Calculated properties

Q: What does GFN1-xTB (tight binding) give for cubic NbPd7 (Fm-3m, #225) (at p = 3 GPa)?
A: The bulk modulus is 156 GPa.

Q: What does DFT-HSE06 give for YHg2Al2 (I4/mmm)?
A: The bulk modulus is 85 GPa.

Task: estimate the DFT-PBEsol result for tetragonal YSc2GaC (P4/mmm, #123) (constrained to the YSc2AlC lattice).
Answer: bulk modulus 91 GPa

Task: estimate the DFT-HSE06 result for Au5In (P4/mmm).
Answer: bulk modulus 110 GPa